compound  case  theory  remark  result
gaseous SiCpH  name: (cyclopentadienyl)hydridosilicon  binary-encounter-Bethe (BEB) theory on Hartree-Fock orbitals with an ωB97M-V threshold  not checked against measurements  total electron ionization (EI) cross-section maximum 15.0 Å²; E(σ_max) for electron-impact ionization 66 eV
surface of dried amorphous SiO2, with exposed Si atoms under strain and 1.4 free OH per square nanometre  surface Si atom (bonded to 4 O, and to S of the adsorbate; 1.5 Å below the adsorbate-free surface's top heavy atom) beside intact adsorbed HexSH, coverage = 0.69/nm2  r2SCAN ΔSCF on r2SCAN+rVV10 geometries  its lab check passed, but had no case like this; one small patch, and a learned potential made the glass; the surface is metastable, as it has a lower form  BE(Si 2p3/2) relative to E_vac of the surface prior to adsorption (single-line experimental calibration) 109.20 eV; ΔEB(Si 2p3/2) relative to the substrate line 0.39 eV; Si 2p3/2 initial-state shift vs. the substrate line 0.86 eV; final-state contribution to the Si 2p3/2 core-level shift relative to the substrate peak -0.47 eV
Me-amd* + SiH2* formation from SiH2N(C(CH3)(NCH3))(CH3)* on (100)-oriented, Co/Si-terminated CoSi  Me-amd: N,N'-dimethylacetamidinate  optB88-vdW//rev-vdW-DF2  the same calculation in rev-vdW-DF2 missed its lab check  activation energy (Ea) relative to the adsorbed reactant state 0.31 eV
*AlHF → *AlH + *F on Al3Ti(110) (Al-terminated)  -  harmonic transition-state theory on r2SCAN+rVV10//rev-vdW-DF2  the same calculation in rev-vdW-DF2 missed its lab check on barriers  log10(kf/s⁻¹) at 200 °C 6.7; log10(kf/s⁻¹) at 300 °C 7.8; log10(kf/s⁻¹) at 400 °C 8.6; log10 of the reverse rate constant in s⁻¹ at 300 °C, per site at unit coverages 11.2